Computed values

Compound, Symmetry, Method, Result
Na3AlS3, "P21/c, no. 14", r2SCAN+rVV10, calculated VBM–CBM gap 3.6 eV
In2O(PO4), "P-1, no. 2", HSE06, calculated lowest direct bandgap 3.72 eV
PbAsO3Cl, "P-3, no. 147", HSE06+D3, heat of formation -1.3 eV per atom
"GaSb with 40% AlSb, doped with 10^19.35 cm⁻³ Ge, grown at 695 °C with anion share 0 and 10^−4 bar of hydrogen, annealed at 350 °C", -, r2SCAN, log₁₀ of the hole density in cm⁻³ 19.35; log10 of the solubility limit in cm⁻³ 20.58; supersaturation (μ − μ_sat) -0.614 eV
Cu5Ga, "P-62m, no. 189", r²SCAN, magnetization M 0.0 μ_B/atom
diarsenic trioxide, "Pna21, no. 33", r²SCAN, magnetization M 0.0 μ_B/atom
LiCuTiF6, "P312, no. 149", "r2SCAN, with faces that a learned potential relaxed and DFT didn't", "E_f (5 nm NP, from slabs relaxed by MLIP, not DFT) -2.995 eV per atom"
thallium tantalum selenide, "I-43m, no. 217", r²SCAN, mean atomic volume 32 Å^3/atom